Crystal & Symmetry & Theory & Remark & ΔH$_f$ [eV/atom] \\
\hline
Zr$_2$TiNbN$_4$ & I4/mmm & mBEEF & doubtful: it includes the strain energy of another functional's geometry & -1.59 \\
antimony sulfobromide (SbSBr) & P3m1 & RPA@r²SCAN & - & -0.48 \\
Sr$_2$PtO$_4$ & Cmmm & WC & doubtful: it includes the strain energy of another functional's geometry & -1.93 \\
Ta$_4$Mo$_5$ & P$\bar{3}$m1 & TM & doubtful: it includes the strain energy of another functional's geometry & -0.19 \\
CuInSnTe$_3$Se & P1 & DFT-HSE06 & - & -0.36 \\
Cs$_6$OS$_2$ & P$\bar{3}$m1 & r²SCAN+D3(BJ) & - & -1.24 \\
V3Mo3Ge2Si & P-62m & DFT (LDA) & - & -0.29 \\
Ba$_3$NbSn$_2$O$_9$ & P$\bar{3}$m1 & MACE-MPA-0 (machine-learned potential) & - & -2.54 \\
RbKCdS$_2$ & I$\bar{4}$m2 & DFT-PBEsol & - & -0.72 \\
Sc$_4$SiGe$_3$ & Cm & PET-OMAD-S (machine-learned potential) & - & -0.91 \\
Zr8Sn3Ge & I4mm & DFT-PBEsol & - & -0.57 \\
ZnMnP & P4/nmm & DFT-PBEsol & doubtful: it relaxed to a cell whose proportions differ from the given one's by over 8% & -0.36 \\
Zr$_3$Ti$_3$Te$_4$ & Amm2 & r²SCAN+D3(BJ) & - & -0.71 \\
ZrSH$_2$ & R3m & DFT-HSE06 & - & -1.01 \\
Mg$_2$Ta$_2$Ti & I4/mmm & mBEEF & - & 0.18 \\
ZrSn2Se6 & R-3 & vdW-DF-cx & doubtful: it includes the strain energy of another functional's geometry & -0.66 \\